Y3Ni2Ge2 in Immm; DFT-r2SCAN; free-carrier plasma frequency 2.76 eV; Fermi-surface rms average of v_F 3.01 ×10⁵ m/s; resistivity–mean free path product (ρλ) 21.0 ×10⁻¹⁶ Ω m²; minimum plasma frequency 1.92 eV; ω_p,max 3.54 eV; resistivity × MFP along the best axis 13.4 ×10⁻¹⁶ Ω m²
SrMgIn2Ga in I-4m2; DFT-r2SCAN; free-carrier plasma frequency 4.36 eV; Fermi-surface rms average of v_F 8.94 ×10⁵ m/s; resistivity–mean free path product (ρλ) 24.1 ×10⁻¹⁶ Ω m²; minimum plasma frequency 3.01 eV; ω_p,max 4.89 eV; resistivity × MFP along the best axis 19.4 ×10⁻¹⁶ Ω m²
Y3ZrAl8 in R3m; DFT-r2SCAN; free-carrier plasma frequency 2.73 eV; Fermi-surface rms average of v_F 3.88 ×10⁵ m/s; resistivity–mean free path product (ρλ) 26.8 ×10⁻¹⁶ Ω m²; minimum plasma frequency 2.22 eV; ω_p,max 2.96 eV; resistivity × MFP along the best axis 23.2 ×10⁻¹⁶ Ω m²
Ba2Pt3Zn6 in P-62m; DFT-r2SCAN; free-carrier plasma frequency 4.59 eV; Fermi-surface rms average of v_F 7.09 ×10⁵ m/s; resistivity–mean free path product (ρλ) 17.5 ×10⁻¹⁶ Ω m²; minimum plasma frequency 4.44 eV; ω_p,max 4.66 eV; resistivity × MFP along the best axis 17.2 ×10⁻¹⁶ Ω m²